Computed values

interstitial F at the asymmetric 52.2° grain boundary (3 -4 0)/(2 -11 10) (Σ75) in bcc Mo, site ranked 117 of 129 from the most stable by a learned potential, 0.67 solute atoms per nm²; PBEsol (remark: not checked against measurements); segregation energy relative to the most stable bulk Mo site (negative = bound): -0.21 eV
O diffusion along the coincidence interface of Mo(110) with Ru(0001), matched at 15:16 surface cells, rotated by 24.7°, Ru strained by 3% and 0.9%; PBEsol (remark: the same calculation in r2SCAN missed its lab check; an idealized interface); segregation energy relative to the most stable site in bulk Mo (negative = favourable): -1.03 eV
Zr diffusion along the coincidence interface of Mo(110) with Ti-terminated TiN(111), matched at 14:13 surface cells, rotated by 0.8°, TiN strained by 0.2% and -2.7%; PBEsol (remark: the same calculation in r2SCAN missed its lab check; an idealized interface); segregation energy relative to the most stable site in bulk Mo (negative = favourable): 0.12 eV